Computed values

Q: What does r2SCAN + SOC give for dirubidium selenide (Rb2Se) (Pnma, No. 62)?
A: The spin splitting ΔE_VB is 0.00 meV, the valence-band spin-splitting coefficient α is 0.00 eV Å, the spin-splitting energy ΔE (CB) is 0.00 meV and the CB spin-splitting coefficient α is 0.00 eV Å.

Task: estimate the r2SCAN+rVV10 result for (NH4)4HgBr6 (P4/mnc).
Answer: 4p orbital population per Br atom (occupied states) 5.6 and bromine 4p band centre (filled states only, valence band top at zero) -1.04 eV

Q: What does r²SCAN give for Ba9PdPt3 (P21/m)?
A: The average Bader volume of Ba is 43.6 Å3, the average Bader volume of Pd is 48.7 Å3 and the average Bader volume of Pt is 47.7 Å3.

Q: What does r²SCAN give for La3NiGa3Ge2 (P-62m, No. 189) (remark: metallic, and in good metals electrons carry most of the heat)?
A: The Pugh ratio (K/G) is 2.33, the longitudinal elastic wave velocity (v_l) is 4.06 km/s, the shear sound velocity is 2.12 km/s, the Debye sound velocity v_D is 2.37 km/s, the Debye temp. is 252 K and the theoretical minimum κ_L is 0.58 W m-1 K-1.

Q: What does r²SCAN give for PuPt3 (Pm-3m)?
A: The free-carrier plasma energy without interband screening is 3.95 eV, the ħω of the lowest plasmon is 13.96 eV, the solar absorptance at zero transmittance is 48 %, the VLT (10 nm film) is 11 % and the average interband ε₂ between 800 and 2500 nm is 5.9.

Task: estimate the r²SCAN result for Cs2Zr(AsO4)2 (P-3, No. 147).
Answer: 5p orbital population per Cs atom (occupied states) 6.0, cesium 5p band centre (filled states only, valence band top at zero) -6.00 eV, 4d orbital population per Zr atom (occupied states) 1.7, zirconium 4d band centre (filled states only, valence band top at zero) -3.13 eV, 4s orbital population per As atom (occupied states) 0.5 and arsenic 4s band centre (filled states only, valence band top at zero) -7.88 eV

Task: estimate the r²SCAN result for La8Ag2Al (C2/m).
Answer: heat of formation -0.15 eV/atom

Q: What does HSE06 give for BaCuCrF7 (Cc, No. 9)?
A: The calculated band gap is 4.31 eV.

Task: estimate the r²SCAN result for NaRaIrH6 (F-43m, No. 216).
Answer: mean Bader charge on sodium atoms 0.88 e, mean Bader charge on radium atoms 1.52 e, mean Bader charge on iridium atoms 0.02 e and mean Bader charge on hydrogen atoms -0.40 e

Task: estimate the r²SCAN result for Sc6HfIn (P4/mmm, No. 123).
Answer: mean Bader charge on scandium atoms 0.84 e, mean Bader charge on hafnium atoms -2.72 e and mean Bader charge on indium atoms -2.31 e

Q: What does r²SCAN give for Ag4Zn5Ga2 (P2/m, No. 10)?
A: The L* value is 90, the CIELAB a* is -1, the b* is 1 and the C* is 2.

Task: estimate the r2SCAN+rVV10 result for C12H13BrO2 (C2, No. 5).
Answer: CBM effective mass 3.30 m₀

Task: estimate the r2SCAN shifted to the HSE06 gap result for Eu2(CO3)3 (C2, No. 5).
Answer: absorption threshold for vertical transitions at α = 1 μm⁻¹ 3.11 eV, calculated absorption onset relative to the band gap 0.02 eV, absorption threshold for vertical transitions at α = 10 μm⁻¹ 3.16 eV, α_direct at λ = 589 nm 0.00 per μm and ideal solar cell efficiency for a 0.5 μm thick absorber with direct absorption only 3.4 %

Task: estimate the r²SCAN result for TiIrCuZn (I-4m2, No. 119).
Answer: bulk elastic modulus 191 GPa

Q: What does r²SCAN give for BaRh2Sb2 (P4/nmm, No. 129)?
A: The interband contribution to ε_2 at 0.5 eV is 51, the interband contribution to ε_2 at 0.75 eV is 39, the interband contribution to ε_2 at 1 eV is 27, the interband contribution to ε_2 at 1.25 eV is 27, the interband contribution to ε_2 at 1.5 eV is 12 and the interband contribution to ε_2 at 2 eV is 10.

Task: estimate the r2SCAN+U result for FeInF6 (R-3, No. 148).
Answer: net magnetic moment μ 0.00 μB per atom

Task: estimate the r²SCAN result for BaPd3Cu2 (P6/mmm).
Answer: average interband ε₂ between 800 and 2500 nm 18

Q: What does r2SCAN+U+rVV10 give for (NH4)2Mn(H2P2O7)2·2H2O (P-1, No. 2)?
A: The CBM effective mass is 0.51 m₀.

Q: What does r²SCAN give for Ho2CdGe2 (P4/mbm, No. 127)?
A: The 450 nm reflectance is 50 %, the 550 nm reflectance is 50 %, the 633 nm reflectance is 47 % and the 650 nm reflectance is 46 %.

Task: estimate the r²SCAN result for Sc12Cu5In (Immm, No. 71).
Answer: 3d orbital population per Sc atom (occupied states) 1.8, scandium 3d band centre (filled states only, Fermi level at zero) -1.24 eV, 3d orbital population per Cu atom (occupied states) 9.6, copper 3d band centre (filled states only, Fermi level at zero) -3.57 eV, 5s orbital population per In atom (occupied states) 1.3 and indium 5s band centre (filled states only, Fermi level at zero) -5.90 eV

Task: estimate the r²SCAN result for HfZrCuZn (F-43m, No. 216).
Answer: Fermi-level density of states 0.80 per eV per atom

Task: estimate the r²SCAN result for MgHg2 (I4/mmm, No. 139).
Answer: interband contribution to ε_2 at 3 eV 8.1 and interband contribution to ε_2 at 5 eV 1.5

Task: estimate the r2SCAN+U result for NaCrVCl6 (P-31c).
Answer: ΔE_hull 0.0 meV per atom and crystal density 2.71 g/cc

Q: What does r²SCAN give for LaMg3Ga2 (C2/m, No. 12)?
A: The La 5d partial density of states at the Fermi level per eV per La atom is 0.73, the La 4f partial density of states at the Fermi level per eV per La atom is 0.077, the Ga 4s partial density of states at the Fermi level per eV per Ga atom is 0.017 and the Ga 4p partial density of states at the Fermi level per eV per Ga atom is 0.38.

Task: estimate the r²SCAN result for NiPd (Pmma, No. 51).
Answer: mean Bader charge on nickel atoms 0.29 e and mean Bader charge on palladium atoms -0.29 e

Q: What does r²SCAN give for Sr2AlZrS5 (Cmc21)?
A: The magnetic moment on the zirconium atom is 0.18 μ_B.

Task: estimate the r²SCAN result for NbMn4Rh (F-43m, No. 216).
Answer: rigidity modulus 83.3 GPa, modulus of elasticity 195 GPa, Poisson ratio 0.17, crystal density 8.20 g/cc, B 98.4 GPa and universal anisotropy index A^U 0.00

Q: What does r²SCAN give for Sr4AgAu (P4/mmm, No. 123)?
A: The free-carrier plasma energy without interband screening is 2.96 eV, the minimum unscreened plasma energy over polarizations is 2.84 eV, the ħω of the lowest plasmon is 3.26 eV, the width of the transparent region above the plasmon frequency is 0.00 eV, the −Re(ε)/Im(ε) at a wavelength of 633 nm is 1.1 and the solar absorptance at zero transmittance is 37 %.

Task: estimate the r²SCAN result for BaAu2ZnGa (I-4m2, No. 119).
Answer: Ba 5d partial density of states at the Fermi level per eV per Ba atom 0.55, Au 5d partial density of states at the Fermi level per eV per Au atom 0.076, Zn 3d partial density of states at the Fermi level per eV per Zn atom 0.005, Ga 4s partial density of states at the Fermi level per eV per Ga atom 0.042 and Ga 4p partial density of states at the Fermi level per eV per Ga atom 0.82

Task: estimate the r²SCAN result for CaRhPdGe2 (I-4m2, No. 119).
Answer: wavelength of the dip in reflectivity 430 nm and reflectance at the dip 36 %

Q: What does r²SCAN give for Cs3AgHg2F9 (P-3m1)?
A: The Ag 4d partial density of states at the Fermi level per eV per Ag atom is 1.01, the Hg 5d partial density of states at the Fermi level per eV per Hg atom is 0.077 and the F 2p partial density of states at the Fermi level per eV per F atom is 0.097.

Task: estimate the r²SCAN result for Mn2Pd4AlSn (R-3m, No. 166).
Answer: electric field gradient (EFG) V_zz at manganese nuclei 0.66 ×10²¹ V/m², EFG asymmetry parameter η at the Mn site 0.00, magnitude of the Mn quadrupole coupling constant 5.28 MHz, Mn NQR frequency ν_NQR (highest line) 1.58 MHz, electric field gradient (EFG) V_zz at aluminum nuclei -0.33 ×10²¹ V/m² and EFG asymmetry parameter η at the Al site 0.00